carborundum (P6_3mc), H interstitial at the C-core 90° basal Shockley partial dislocation, 4H polytype, Burgers vector 1/3⟨1-100⟩, line along ⟨11-20⟩, glide plane (0001), core structure: glide set, with the single-period reconstruction, one defect per 12.3 Å of line by HSE06 on r²SCAN geometries (remark: not checked against measurements) -> lowest-formation-energy charge state in the dislocation core, EF at midgap 0.00 e, most stable charge state in the bulk with the Fermi level at mid-gap 1 e, (0/-1) transition level above the bulk valence band maximum for the defect at the dislocation core 2.03 eV, ε(+1/-1) − E_VBM in the bulk 1.77 eV
added Ru atom in a-SiN:H (H content 20 at.%), EF = Eg/2 above the VBM by HSE06 on r²SCAN geometries (remark: not checked against measurements; the glass is a bond-switching model) -> equilibrium charge state 0.00 e
Ge (Fd-3m), B on Ge's site at the 30° Shockley partial, Burgers vector 1/6⟨112⟩, line along ⟨110⟩, glide plane (111), core structure: glide set, with its core atoms paired along the line, one defect per 16.1 Å of line by HSE06 on r²SCAN geometries (remark: not checked against measurements; an electronic state is unsure) -> lowest-formation-energy charge state in the dislocation core, EF at midgap -1 e, most stable charge state in the bulk with the Fermi level at mid-gap -1 e
interstitially incorporated Na in amorphous MgSiO3, EF = Eg/2 above the VBM by HSE06 on r²SCAN geometries (remark: not checked against measurements; a learned potential made the glass) -> equilibrium charge state 1 e